DFT results

crystal; case; method; remark; result
pair of neutral H and Ni atoms in vacuum; lowest of the calculated electronic states; scalar-relativistic r2SCAN; -; "energy spacing of the two most stable electronic configurations identified at an interatomic distance of 0.4 Å 0.45 eV; energy spacing of the two most stable electronic configurations identified at an interatomic distance of 0.45 Å 0.54 eV; energy spacing of the two most stable electronic configurations identified at an interatomic distance of 0.5 Å 0.62 eV; energy spacing of the two most stable electronic configurations identified at an interatomic distance of 0.6 Å 0.70 eV; energy spacing of the two most stable electronic configurations identified at an interatomic distance of 0.7 Å 0.72 eV; energy spacing of the two most stable electronic configurations identified at an interatomic distance of 0.8 Å 0.69 eV"
gaseous Mo(Me-amd)2; name: bis(N,N'-dimethylacetamidinato)molybdenum; binary-encounter-Bethe (BEB) theory on Hartree-Fock orbitals with an ωB97M-V threshold; "not checked against measurements; Hartree-Fock's electronic state may differ from DFT's"; "σ_ion (total, electron impact, 8 eV) 0.342 Å²; σ_ion (total, electron impact, 10 eV) 1.43 Å²; σ_ion (total, electron impact, 12 eV) 2.91 Å²; σ_ion (total, electron impact, 15 eV) 5.91 Å²; σ_ion (total, electron impact, 20 eV) 12.9 Å²; σ_ion (total, electron impact, 30 eV) 23.3 Å²"
the first intermediate in the aqueous cleavage of the Al-O bond of Al(OH)2(H2O)-OSi(OH)3 (a cluster model of a silicate of Al) by NH3; "3 further explicit waters, etchant at 1 mol/L, a path on which the metal first binds the new group; at this point: with the bond whole and a new group other than water on the metal"; B3LYP-D4/C-PCM; -; "internuclear distance of the scissile Al–O bond to the leaving group 1.734 angstrom; length of the new Al-N bond 1.939 angstrom; angle between the newly bound group and the leaving group at the reaction center 107 deg"
Cp(ads) → cyclo[CCHCHCHCH](ads) + H(ads) on IrAl(110) (Al/Ir termination); -; RPBE//rev-vdW-DF2; -; activation energy (Ea) relative to the adsorbed reactant state 0.85 eV
substitutional gold on an tantalum site in a-Ru50Ta50; average over sites; PBEsol on r2SCAN geometries; "not checked against measurements; a learned potential made the glass; only 2 sites gave a value"; formation energy of the substitutional atom, bulk Au and Ta references 0.65 eV
hcp Ru(11-20) with one surface Ru vacancy per cell; 80 Å² surface cell; r2SCAN + Boltzmann transport; this method missed its lab check; "surface diffuseness 1 − p (0 = fully specular) 0.816; resistivity size-effect coefficient per surface, Δρ × t, thick-film limit, average over current directions 6.28 μΩ cm nm; resistivity increase due to surface scattering times film thickness, per surface, for thick films carrying current along [0001] 3.63 μΩ cm nm; resistivity increase due to surface scattering times film thickness, per surface, for thick films carrying current along [1-100] 8.94 μΩ cm nm; per-defect diffuse scattering cross section 15.0 Å²; defect contribution to resistivity times film thickness, relative to the clean surface and normalized to 1 defect/nm² 1.16 μΩ cm nm"
Cl/Si(100), coverage 13.5 Cl nm⁻², adsorbed on the clean p(2×2) buckled-dimer reconstruction; removal of one surface atom as SiCl4(g), 1.18 nm² slab cell; r2SCAN+rVV10; "not checked against measurements; a rebuilt layer, which a real surface needn't reach; an upper bound"; removal energy at the easiest site found, with any ligands taken from the surface 1.67 eV
Ge(110) surface with each outermost Ge atom capped by one H atom; "surface Ge atom (bonded to H and 3 Ge; level with the surface's top heavy atom; one of 12 alike)"; HSE06 ΔSCF on r2SCAN+rVV10 geometries; a 3p hole stands in for the 3d one; "vacuum-referenced Ge 3d5/2 core-level binding energy calibrated against one experimental peak 33.94 eV; Ge 3d5/2 core-level shift with respect to the substrate line 0.21 eV"
amorphous multicomponent oxide with In, Ga and Zn cations in a mole ratio of 2:1:2; metal with the most spin at an O vacancy (charge +1); LAK on r2SCAN geometries; "not checked against measurements; a learned potential made the glass; the isotropic part lacks core polarization; such forms are almost never the stable ones; most sites may ionize in a larger cell"; "isotropic ⁶⁷Zn hyperfine coupling (highest of 5 sites where that is Zn) 434 MHz; scatter (1σ) of the isotropic ⁶⁷Zn hyperfine coupling (over 5 sites where that is Zn) 85 MHz"
gas-phase reaction TeEt2 + HF → TeEtF + C2H6; -; PBE0-D3(BJ); "not checked against measurements; the barrier from the reactants' complex may be much higher"; "ΔH‡ (298 K), one step, relative to separated reactants 201.4 kJ mol⁻¹; activation entropy at 298 K and 1 bar for a single step, relative to separated reactants -136 J/(mol K)"
TiN(111) terminated by a full O overlayer where the next N plane would sit, with one H per three O; (cyclopentadienyl)tris(dimethylamido)hafnium adsorbed, in-plane cell area 0.93 nm²; RPBE//r2SCAN+rVV10; "not checked against measurements; crowded by its periodic images"; molecular ΔE_ads (negative for binding) 0.89 eV
ZnO (P63mc) at a doping level of 1.2×10²¹ cm⁻³ (2.78% substitution of O by Br); periodically repeated neutral dopants, lattice constants fixed at the undoped r2SCAN values; r²SCAN; the same calculation in HSE06 missed its lab check; SOC-induced change in the optical effective mass (undoped host, rigid-band approximation, same electron concentration) 0.0 %
gaseous SbCl2I; name: dichloroiodoantimony; ωB97M-V//ωB97X-D3(BJ); not checked against measurements; "vertical ionization energy 9.75 eV; adiabatic ionization energy (AIE) 9.57 eV; EA_ad 2.06 eV"
(110)-oriented Si with a HfO2/SiO2 stack on top; Si dangling bond (backed by three Si, a centre of the Pb family) near the interface, 0.7 Å into the Si from interface 1, the upper (110) face of Si against SiO2, total charge 0, reaction: Si• + H2 → Si-H + H; r2SCAN+rVV10; "one path at one site in one model; a doubtful saddle; no saddle lies above both ends; the same calculation in HSE06 missed its lab check"; forward barrier height 1.03 eV
Rh(C2H4)2Cp adsorbed on Al/Rh-terminated RhAl(110); -; rev-vdW-DF2; -; "shortest interfacial C–Rh bond, adsorbate C to surface Rh 2.46 angstrom; maximum Rh-C bond length within the adsorbate 2.33 angstrom; longest C-C bond length in the adsorbate 1.45 angstrom"
HfO2 with the antipolar Pbca structure; on a (001) polar-phase template at 0% epitaxial strain, each phase in its own minimum-energy orientation; r²SCAN; not checked against measurements; energy difference from the polar Pca2_1 film, E − E_film(Pca2_1) -14.4 meV per formula unit